Simulation summary

A substitutional S impurity at the O site in m-hafnium oxide (O site with Hf coordination number 3 and average bond distance 2.08 Å, supercell moment 0 μB for charge 0, 1 μB for charge -1) was studied in DD-r2SCAN (remark: such values missed their lab check), where its lattice relaxation energy in charge state 0, starting from the relaxed structure of charge state -1 equals 0.99 eV, its Huang–Rhys factor on the q = 0 potential energy surface, starting from the q = -1 structure equals 26, its effective phonon energy ħΩ in charge state 0, along the 0/-1 configuration coordinate equals 31 meV and its effective phonon energy ħΩ in charge state -1, along the 0/-1 configuration coordinate equals 27 meV.
The C-H pair (C_Si–H_i) in beta-silicon nitride in P63/m (spin state with total moment 1 μB for defect charge 0 and 0 μB for defect charge -1, metastable form of the defect at charge -1) was studied in HISS (remark: one charge is never the lowest (negative U); it has rearranged away from the named sites; such values missed their lab check), where its lattice relaxation energy in charge state 0, starting from the relaxed structure of charge state -1 equals 1.63 eV, its Huang–Rhys factor on the q = 0 potential energy surface, starting from the q = -1 structure equals 24, its effective phonon energy ħΩ in charge state 0, along the 0/-1 configuration coordinate equals 63 meV, its lattice relaxation energy in charge state -1, starting from the relaxed structure of charge state 0 equals 1.16 eV, its Huang–Rhys factor on the q = -1 potential energy surface, starting from the q = 0 structure equals 14 and its effective phonon energy ħΩ in charge state -1, along the 0/-1 configuration coordinate equals 75 meV.
Within DD-r2SCAN, the vacancy-Cl pair (v_Si–Cl_i) in silicon (net spin moment: 0 μB for charge +1, 1 μB for charge 0) (remark: may be a broken-symmetry spin state; such values missed their lab check) is found to have a lattice relaxation energy in charge state +1, starting from the relaxed structure of charge state 0 of 0.18 eV, a Huang–Rhys factor on the q = +1 potential energy surface, starting from the q = 0 structure of 9.9, an effective phonon energy ħΩ in charge state +1, along the +1/0 configuration coordinate of 18 meV, a lattice relaxation energy in charge state 0, starting from the relaxed structure of charge state +1 of 0.15 eV, a Huang–Rhys factor on the q = 0 potential energy surface, starting from the q = +1 structure of 8.0 and an effective phonon energy ħΩ in charge state 0, along the +1/0 configuration coordinate of 18 meV.
The vacancy-vacancy pair (v_In–v_O) in IGZO in P2/m (In and O sites in an ordered cation arrangement, the In site with 6 O neighbours (mean distance 2.19 Å), the O site with 3 In + 1 Zn (mean distance 2.12 Å), net moment of 1 μB in charge state +2 and 2 μB in charge state +1, taking the metastable configuration of charge state +1) was studied in HISS (remark: one charge is never the lowest (negative U); from an extrapolated curve; such values missed their lab check), where its lattice relaxation energy in charge state +1, starting from the relaxed structure of charge state +2 equals 0.91 eV and its Huang–Rhys factor on the q = +1 potential energy surface, starting from the q = +2 structure equals 41.
A substitutional Se impurity at the O site in α-quartz silica (spin state with total moment 2 μB for defect charge +2 and 1 μB for defect charge +1, metastable form of the defect at charge +2) was studied in DFT-r2SCAN (remark: from an extrapolated curve; such values missed their lab check), where its lattice relaxation energy in charge state +2, starting from the relaxed structure of charge state +1 equals 2.05 eV.